## MgScCu2 in Fm-3m
r²SCAN results
enthalpy of formation: -0.2 eV per atom

## MgLa2Y in No. 119
GGA-PBEsol results
computed electronic band gap: 0.0 eV

## LaAlIn2O6 in No. 148
r2SCAN+rVV10 results
remark: doubtful: it includes the strain energy of another functional's geometry
enthalpy of formation: -2.7 eV per atom

## magnesium oxide (MgO) in No. 221
AM05 results
computed Eg^dir: 3.720 eV
experimental value: MgO (magnesia, Fm-3m): band gap 7.8 eV

## MgBi2Te4 in No. 166
HSE06+D3 results
computed electronic band gap: 1.2 eV

## Ca3In2Al in No. 123
optB88-vdW results
remark: doubtful: it includes the strain energy of another functional's geometry
enthalpy of formation: -0.5 eV per atom

## Mg3ZnZr4Bi4 in No. 107
PET-OMAD-S (machine-learned potential) results
vt (polycrystal): 1.907 km s⁻¹
Debye temperature from elastic constants: 220.0 K

## LaCuZnGa2 in No. 119
PET-OMat-S (machine-learned potential) results
mean atomic volume: 19 Å³/atom

## Zr2InAlC in No. 123
PET-OMAD-S (machine-learned potential) results
enthalpy of formation: -0.4 eV per atom

## TiSnS2Se2 in No. 6
optB88-vdW results
electronic density of states near the Fermi level (within about 0.2 eV): 0.251 states/eV per atom

## CaLaSe2 in R-3m
r2SCAN+SOC results
enthalpy of formation: -2.2 eV per atom

## Nb2GaC MAX phase in P63/mmc, +1.5% biaxial strain in the (0001) plane
MACE-MPA-0 (machine-learned potential) results
minimum optical phonon frequency ω_min at the Γ point (imaginary modes negative): 82.45 cm-1

## Lu3C2 in P-3m1
r²SCAN results
enthalpy of formation: -0.6 eV per atom

## NbV4W in F-43m
MACE-MPA-0 (machine-learned potential) results
remark: without LO-TO splitting
top zone-centre optical mode: 262 cm-1

## WMoRuNi in No. 25
LDA results
computed electronic band gap: 0.0 eV

## Rh6CuNiAl4 in No. 139, (100)-plane biaxial strain: -0.75%
HSE results
net spin moment: 0.1 μB/atom